{"formula": "HfSiO4", "sg": "I41/amd", "case": "La on Hf's site next to interstitial H, charge 0, C1 symmetry, local vibrational mode: the 3rd highest of 4, in a phonon gap", "xc": "RPBE at r²SCAN's lattice", "remark": "its lab check passed, but had no case like this", "harmonic mode frequency ω (96-site supercell, Brillouin zone sampled at one point) [cm⁻¹]": 810}
{"formula": "zinc-blende-phase Zn0.67Mg0.33O alloyed with S on 8.33% of the anion sublattice", "case": "stress-free, one quasi-random Zn32Mg16O44S4 cell", "xc": "HSE06 on r²SCAN+rVV10 geometries", "remark": "not checked against measurements", "ΔE vs. wurtzite (B4) [meV per formula unit]": 30.4}
{"formula": "free-standing (100) slab of polar orthorhombic (Pca21) Hf0.5Zr0.5O2 with 6 cation layers", "case": "polar axis c, Hf and Zr in alternate planes, 1×2 cell, bare, doped with 2 In for Hf and 1 O vacancy per 51 Å² cell, dopants in the middle layers", "xc": "r²SCAN+rVV10", "remark": "not checked against measurements; the doped film is only metastable", "mean change on doping in the bond vectors of cation layer 1, counted from the face with the higher vacuum level before doping [Å]": 0.35, "mean change on doping in the bond vectors of cation layer 2, counted from the face with the higher vacuum level before doping [Å]": 0.41, "mean change on doping in the bond vectors of cation layer 3, counted from the face with the higher vacuum level before doping [Å]": 0.34, "mean change on doping in the bond vectors of cation layer 4, counted from the face with the higher vacuum level before doping [Å]": 0.08, "mean change on doping in the bond vectors of cation layer 5, counted from the face with the higher vacuum level before doping [Å]": 0.03, "mean change on doping in the bond vectors of cation layer 6, counted from the face with the higher vacuum level before doping [Å]": 0.02}
{"formula": "TaB2", "sg": "P6/mmm", "case": "vacancy-mediated La diffusion, on Ta's site, paired with a vacancy of Ta", "xc": "PBEsol on r²SCAN geometries", "remark": "not checked against measurements; activation energies built on it missed their lab check", "Em in the (001) plane [eV]": 6.20, "Em (3D), upper bound [eV]": 9.29, "maximum saddle-point energy of the dopant-moving jumps, with the lowest dopant–vacancy pair as zero [eV]": 4.23}
{"formula": "Mn at the Σ7 (321)[-111] symmetric tilt grain boundary in bcc Mo", "case": "one solute atom per 0.93 nm²", "xc": "r²SCAN", "remark": "this method missed its lab check", "minimum segregation energy over all sites, relative to a substitutional site in bulk Mo (negative if bound) [eV]": -0.54}
{"formula": "bilayer of H-WSeTe (Se-W-Te from the bottom) on H-WSeTe (Te-W-Se from the bottom) sliding from AbA BcB to AbA CaC stacking", "case": "sites lettered from the bottom, anions in capitals", "xc": "r²SCAN+rVV10", "remark": "not checked against measurements", "FK-model line energy of a shear stacking boundary [eV/nm]": 0.940, "EDW (tensile wall, FK model) [eV/nm]": 1.460, "tensile DW width (FK model) [nm]": 6.35}
{"formula": "bare rhodium (111) substrate", "case": "band of the antisymmetric deformation of CH3 bonded to C (mixed with the scissor of CH2 bonded to C and Rh; the lower in wavenumber of 2 such; one mode per cell) at the reacting site after the step ZnEt2 → ZnEt* + Et*, 1.0 nm² cell", "xc": "r²SCAN+rVV10", "remark": "such values missed their lab check in r2SCAN+rVV10; the product may have lower forms", "harmonic vibrational frequency [cm⁻¹]": 1412, "harmonic wavenumber ν̃ of the deuterated analogue (D instead of H) [cm⁻¹]": 1016}
{"formula": "α-Al2O3", "sg": "R-3c", "case": "Tc on Al's site, charge +1, spin 3/2, about C3 symmetry, nucleus: Al with 6 O at 1.82 to 2.05 Å, 2.72 Å from the atom with the most spin", "xc": "HSE06", "remark": "the isotropic part lacks core polarization", "a_iso(²⁷Al) [MHz]": 0.32, "²⁷Al dipolar hyperfine coupling b (A∥ = a_iso + 2b) [MHz]": 0.76}